Calculated properties

According to WC, ZrPtSiGe (Pmn21) has a density of electronic states g(E) within roughly 0.4 eV on either side of the Fermi level of 0.401 states/eV per atom.
At the PBEsol level, cubic Ca3NbO4 (No. 221) (remark: doubtful) shows a density of electronic states g(E) within roughly 0.4 eV on either side of the Fermi level of 0.381 states/eV per atom.
According to PBE+D3(BJ), monoclinic Bi3SbTe6 (No. 6) has a volume per atom of 33.2 Å³ per atom.
At the LDA level, a 2D sheet of 1T-hafnium disulphide (No. 164) (2 layers) shows an IP of 6.37 eV.